{"compound": "InAlP2", "space_group": "P-4m2", "system": "Bi on In's site", "method": "r2SCAN with HSE06 band edges", "remark": "spin-orbit coupling matters here, and is left out", "charge-state transition level (+/2+) referenced to the VBM [eV]": 0.38, "charge-state transition level (+/2+) under the CBM [eV]": 1.89, "charge-state transition level (0/+) referenced to the VBM [eV]": 0.95, "charge-state transition level (0/+) under the CBM [eV]": 1.31}
{"compound": "thermal ALD of Cu on Cu(111) from Cu(P(CH3)3)(acac), then O2, then NH3", "system": "doses: 10 Pa for 2 s then 100 Pa for 10 s then 100 Pa for 10 s, with 5 s purges, acac: acetylacetonate", "method": "a mean-field microkinetic model on r2SCAN+rVV10//rev-vdW-DF2 (worse than guessing on published processes)", "remark": "this model missed its lab check; the model has no sink for the precursor's carbon, so any that stays limits growth; saturation is unsure, as dense layers rebuild the surface; unlimited, CVD-like growth from an endless supply of gas, with solid C favoured", "net number of Cu atoms deposited per unit area per cycle at 100 °C [atoms/nm²]": 3600, "net number of Cu atoms deposited per unit area per cycle at 200 °C [atoms/nm²]": 5900, "net number of Cu atoms deposited per unit area per cycle at 300 °C [atoms/nm²]": 69, "net number of Cu atoms deposited per unit area per cycle at 400 °C [atoms/nm²]": 240}
{"compound": "a-InZnO (In:Zn = 2:1)", "system": "O atom (bonded to 4 In; 3.17 Å from the defect) at an O vacancy (charge 0; the missing O was bonded to 3 In; nearest metals In at 1.6 Å, In at 2.0 Å, In at 2.1 Å, Zn at 3.6 Å and Zn at 3.6 Å)", "method": "r2SCAN", "remark": "such values missed their lab check; a learned potential made the glass; the sign means little, as η is near 1", "¹⁷O quadrupolar coupling constant C_Q [MHz]": -1.86, "EFG tensor asymmetry": 0.98}
{"compound": "amorphous multicomponent oxide with In, Ga and Zn cations in a mole ratio of 2:3:1", "system": "Ga atom (neighbours O at 1.84, 1.85 and 1.89 Å; H at 1.55 Å; nearest metal Ga at 3.00 Å; 1.55 Å from the defect) at an O vacancy holding two H (charge 0; as two H on metals; the missing O was bonded to 1 In and 2 Ga; nearest metals In at 1.9 Å, Ga at 2.0 Å, Ga at 2.5 Å, Ga at 3.2 Å and Ga at 3.6 Å)", "method": "r2SCAN ΔSCF", "remark": "not checked against measurements; a learned potential made the glass; includes a lasting rearrangement of the glass", "gallium 2p core-level binding energy minus its mean value in the film without defects [eV]": 0.03}
{"compound": "elemental silicon (Si)", "system": "S–Au complex (S_Si–Au_Si), net spin 2 μB at charge +1 and 1 μB at charge 0", "method": "DD-r2SCAN", "remark": "the spin is unsure; such values missed their lab check", "photoluminescence linewidth at 0 K for recombination of a conduction-band electron with the defect in charge state +1 [eV]": 0.11, "full width at half maximum of the emission band at 0 K for hole capture at charge 0 [eV]": 0.12}
{"compound": "V_O with 2 N substituting for 2 adjacent O, near the amorphous Al2O3/amorphous SiO2 interface", "system": "1.2 Å into the amorphous Al2O3 from interface 1", "method": "HISS", "remark": "one site in one model; shallow levels aren't counted; includes a wider rearrangement of the stack; a more oxidized form may be more stable", "stable charge state q at EF = EV (amorphous Al2O3) [e]": 3, "thermodynamically stable charge state for EF at the a-Al2O3 CBM [e]": -4}
{"compound": "hydroxylated monoclinic HfO2(-111) with terminal and bridging OH densities of 2.3 and 2.3 nm⁻² respectively", "system": "band of the bend of OH bonded to two Hf (the lower in wavenumber of 2 such; 2 modes per cell) at the reacting site after the step O-H* + MoOCl4 → O-MoOCl3* + HCl, 1.3 nm² cell", "method": "r2SCAN+rVV10", "remark": "such values missed their lab check in r2SCAN+rVV10; other bonds also changed, which the equation doesn't show; the product may have lower forms; less sure, as it couples to atoms that were held", "ν̃_harm of the band's lowest-wavenumber component [cm⁻¹]": 681, "max. harmonic freq. in the band [cm⁻¹]": 692}
{"compound": "bare β-Ga2O3(010)", "system": "ordered monolayer of the carboxylic acid C9H18O2 (R-COOH → RCOO* + H*, R = octyl, H* on a surface anion)", "method": "rev-vdW-DF2", "remark": "this kind of calculation missed its lab check", "surface density that minimises the energy per adsorbed molecule (1.46, 2.91 and 4.37 compared) [molecules/nm²]": 1.46}
{"compound": "Pca2_1 Hf0.5Zr0.5O2(001) ferroelectric capacitor with W(001) electrodes under short-circuit boundary conditions", "system": "8 cation planes thick, ordered alloy, bcc W strained to fit the film, abrupt single-domain model, polarization counted from cubic fluorite", "method": "PBEsol on r2SCAN+rVV10 geometries", "remark": "not checked against measurements; the electrode is strained by up to 5.2%", "Ez in the film (+z along the out-of-plane polarization) [MV/cm]": 1.7}
{"compound": "molybdenum monocarbide (MoC)", "space_group": "P-6m2", "system": "vacancy-mediated Ta diffusion, on Mo's site, paired with a vacancy of Mo", "method": "RPBE on r2SCAN geometries", "remark": "the same calculation in r2SCAN missed its lab check", "activation energy for diffusion with a frozen-in vacancy concentration [eV]": 2.76}
{"compound": "bare W(110)", "system": "ordered monolayer of the carboxylic acid C8H8O2 (R-COOH → RCOO* + ½ H2, R = benzyl)", "method": "BEEF-vdW on rev-vdW-DF2 geometries", "remark": "not checked against measurements; a small difference, which magnifies errors", "differential reaction energy per molecule from 3.54 to 4.04 molecules/nm² (negative = favorable) [eV]": -0.7}
{"compound": "a-InGaO (In:Ga = 1:2)", "system": "H on metal at an O vacancy holding one H (charge +1)", "method": "HSE06 on r2SCAN geometries", "remark": "such values missed their lab check, which had only other elements; a learned potential made the glass; some sites aren't minima in HSE06; some sites include a lasting rearrangement of the glass", "absolute ²H quadrupole coupling constant C_Q, averaged over 24 sites [MHz]": 0.071, "lower end of the range of ²H C_Q magnitudes at 24 sites [MHz]": 0.041, "maximum magnitude of the ²H quadrupolar coupling constant C_Q over 24 sites [MHz]": 0.100, "spread (1 s.d.) in the absolute value of the nuclear quadrupole coupling constant C_Q of ²H among 24 sites [MHz]": 0.016, "size of the quadrupole coupling C_Q of ²H, mean over the 5 sites where it's bonded to 1 Ga [MHz]": 0.077, "size of the quadrupole coupling C_Q of ²H, mean over the 6 sites where it's bonded to 2 Ga [MHz]": 0.072}
{"compound": "Aurivillius-phase strontium bismuth tantalum oxide", "space_group": "Cmc21", "system": "Ga dopant on a Sr site", "method": "r2SCAN with HSE06 band edges", "remark": "the host's gap is unsure; this method missed its lab check", "charge-state transition level (−/+) referenced to the VBM [eV]": 3.07, "charge-state transition level (−/+) under the CBM [eV]": 0.69}
{"compound": "surface reaction CH3CHCH* → CH3CCH* + H* over θ-CuAl2(101) (Al/Cu termination)", "method": "rev-vdW-DF2", "stretched C-H bond length in the TS geometry (bond breaking) [angstrom]": 1.60, "imaginary frequency of the transition state (magnitude, rigid slab) [cm⁻¹]": 1113, "Bader charge on the adsorbate in the transition state (net) [e]": -1.47, "ZPE correction to the forward barrier [eV]": -0.19}
{"compound": "tetragonal germanium(IV) oxide", "system": "Zn dopant on a Ge site, charge 0, spin 1, about Cs symmetry, nucleus: O with 2 Ge at 1.83 Å and 1 Zn at 1.98 Å, 2.81 Å from the atom with the most spin, mean of 2 alike", "method": "PBEsol on HSE06 geometries", "remark": "another electronic state than HSE06's", "¹⁷O A_iso [MHz]": 1.13, "uniaxial hyperfine constant b of the oxygen-17 nucleus (A∥ = a + 2b) [MHz]": 1.49, "eQV_zz/h at the ¹⁷O nucleus [MHz]": 6.23, "Voronoi spin population of the atom [electrons]": 0.038}
{"compound": "amorphous In-Ga oxide (In:Ga = 2:1)", "system": "O atom (neighbours Ga at 1.87 Å (which has 4 O), Ga at 1.92 Å (5 O), In at 2.10 Å (6 O); 2.48 Å from the defect) at an O vacancy (charge +2; the missing O was bonded to 1 In and 2 Ga; nearest metals Ga at 2.1 Å, In at 2.2 Å, Ga at 2.6 Å, Ga at 2.8 Å and In at 3.6 Å)", "method": "LAK with a full core hole on r2SCAN geometries", "remark": "such values missed their lab check; a learned potential made the glass; includes a lasting rearrangement of the glass", "O K-edge XANES onset shift (same atom, with defect minus without) [eV]": 0.06, "change in oxygen K-edge X-ray absorption centroid energy from that of the same atom without the defect [eV]": 0.16}